{"compound": "Ba2O2Cl2", "space_group": "C2/m", "method": "TASK", "computed direct–fundamental bandgap difference (TASK) [eV]": 0.00}